compound, symmetry, system, functional, remark, result
VSn, R-3m, -, PET-OMAD-S (machine-learned potential), -, volume 17 A^3/atom
orthorhombic In₂Ga₂AlSb₅, #44, -, HSE06, -, volume 31 A^3/atom
tetragonal Mg₆ZnO₇, #139, -, SevenNet-0 (machine-learned potential), without LO-TO splitting, ω_max(Γ) 571 cm^-1
tetragonal VNi₂Al₃, #123, -, OFR2, -, volume 12 A^3/atom
B2 ScRu, #221, -, r2SCAN, -, bulk modulus 152 GPa
MgAg2SnSe4, P-42m, +3% uniaxial strain along [001], r2SCAN, -, total energy per atom referenced to zero strain 2.099 meV/atom; σ_uniaxial (tensile > 0) 0.859 GPa
orthorhombic ZrZn₅, #65, -, HISS, -, lowest ω_opt(Γ) (< 0 if imaginary) 89.61 cm^-1
tetragonal AlB₂N₃, #119, -, r2SCAN, -, calculated min. direct gap 4.172 eV
cubic Ra₂YPO₆, #225, -, BEEF-vdW, -, Debye temperature from elastic constants 445.8 K
TaIrCuAl, F-43m, -, mBEEF, doubtful: the gap is so narrow that the bands may be inverted, electron effective mass m* 0.33 m₀
MgZn2WN4, I-42m, -, r2SCAN, -, electron effective mass m* 0.65 m₀
rhombohedral HfS₂, #166, -, RPA@r²SCAN, -, E_f -1.8 eV atom⁻¹
tetragonal Cs₂CdO₂, #139, -, mBEEF, doubtful, direction-averaged hole mass m_h (harmonic mean) 2.264 m₀
monoclinic CdHg₅Se₂Te₄, #8, at 2 gigapascals, r2SCAN, without LO-TO splitting, ω_max(Γ) 174 cm^-1
trigonal BaPtSeO₆, #149, -, PET-OMat-S (machine-learned potential), without LO-TO splitting, ω_max(Γ) 658 cm^-1
rhombohedral SrGeS₂, #166, -, LDA (VWN), doubtful, direction-averaged hole mass m_h (harmonic mean) 0.524 m₀